Simulation summary

DFT-PBEsol run on (001)-oriented MnP-type NiGe surface, slab thickness = 5.7 Å finished: DOS within ~0.2 eV of E_F = 0.556 states/eV per atom
rVV10 run on YBr (P-3m1), sheet, 2-layer stack finished: DOS within ~0.2 eV of E_F = 1.371 states/eV per atom
DFT-PBE run on CoNiAs2 (Pnnm), (010) surface, 12.5 Å film finished: DOS within ~0.2 eV of E_F = 0.615 states/eV per atom
DFT-PBEsol run on (100)-oriented Co3Pd surface (Imm2), slab thickness = 7.7 Å finished: DOS within ~0.2 eV of E_F = 1.128 states/eV per atom, spin polarization around the Fermi energy = -82.09 %, largest atomic spin magnetic moment = 1.981 Bohr magnetons
DFT-PBEsol run on (010)-oriented PtPdGe2 surface (Pmn2_1), slab thickness = 11.4 Å finished: DOS within ~0.2 eV of E_F = 0.320 states/eV per atom
DFT-PBEsol run on (100)-oriented alpha-TiPt surface, slab thickness = 13.7 Å finished: DOS within ~0.2 eV of E_F = 0.978 states/eV per atom
DFT-PBE run on (101)-oriented CaFe2P2 surface (I4/mmm), slab thickness = 3.6 Å (remark: doubtful) finished: DOS within ~0.2 eV of E_F = 1.116 states/eV per atom
DFT (r2SCAN) run on (100)-oriented TiMoSi2 surface (Pmn2_1), slab thickness = 5.9 Å finished: DOS within ~0.2 eV of E_F = 0.694 states/eV per atom
DFT-PBE run on VMoPt4 (C2/m), (100) surface, 8.4 Å film finished: DOS within ~0.2 eV of E_F = 1.171 states/eV per atom
DFT (r2SCAN) run on ZrTiCoSi2 (I-4m2) finished: DOS within ~0.2 eV of E_F = 0.568 states/eV per atom, spin polarization around the Fermi energy = 52.34 %, largest atomic spin magnetic moment = 1.240 Bohr magnetons
DFT (r2SCAN) run on (101)-oriented Th2Cu surface (I4/mcm), slab thickness = 6.7 Å finished: DOS within ~0.2 eV of E_F = 1.293 states/eV per atom
DFT-PBE run on (001)-oriented SnBi surface (Cmce), slab thickness = 9.7 Å finished: DOS within ~0.2 eV of E_F = 0.539 states/eV per atom
PBE+rVV10L run on (110)-oriented MoNiSi surface (F-43m), slab thickness = 9.9 Å finished: DOS within ~0.2 eV of E_F = 1.081 states/eV per atom, spin polarization around the Fermi energy = 43.94 %, largest atomic spin magnetic moment = 0.948 Bohr magnetons
DFT (LDA) run on (100)-oriented Hf3WO8 surface (Cmmm), slab thickness = 10.2 Å finished: DOS within ~0.2 eV of E_F = 0.664 states/eV per atom
DFT-PBE run on (110)-oriented L10-ordered MnGa surface, slab thickness = 7.7 Å finished: DOS within ~0.2 eV of E_F = 0.839 states/eV per atom, spin polarization around the Fermi energy = 0.13 %, largest atomic spin magnetic moment = 2.990 Bohr magnetons
DFT-PBE run on MgPb (C2/m), (001) surface, 16.1 Å film finished: DOS within ~0.2 eV of E_F = 0.396 states/eV per atom
DFT (LDA) run on (001)-oriented Ca2CuO3 surface (Immm), slab thickness = 18.1 Å (remark: doubtful) finished: DOS within ~0.2 eV of E_F = 0.108 states/eV per atom
DFT-PBE run on (100)-oriented TiMo surface (Cmmm), slab thickness = 6.3 Å finished: DOS within ~0.2 eV of E_F = 1.517 states/eV per atom
DFT (r2SCAN) run on (100)-oriented Ag3Al surface (Pmmn), slab thickness = 9.2 Å (remark: doubtful) finished: DOS within ~0.2 eV of E_F = 0.302 states/eV per atom
DFT (r2SCAN) run on (11-20)-oriented Mg2Sb3 surface (P-3m1), slab thickness = 7.2 Å finished: DOS within ~0.2 eV of E_F = 0.448 states/eV per atom
PBEsol+D3(BJ) run on (10-10)-oriented CdAl surface (R-3m), slab thickness = 3.4 Å (remark: doubtful) finished: DOS within ~0.2 eV of E_F = 0.494 states/eV per atom
PBE+D3(BJ) run on Ta2ZnS4 (P-3m1), sheet, 2-layer stack (remark: doubtful) finished: DOS within ~0.2 eV of E_F = 0.112 states/eV per atom
WC run on Ag2NiSn (P4/nmm) finished: DOS within ~0.2 eV of E_F = 0.452 states/eV per atom
DFT-PBE run on (100)-oriented MnFeGe4 surface (I422), slab thickness = 8.9 Å finished: DOS within ~0.2 eV of E_F = 0.717 states/eV per atom, spin polarization around the Fermi energy = -22.45 %, largest atomic spin magnetic moment = 2.638 Bohr magnetons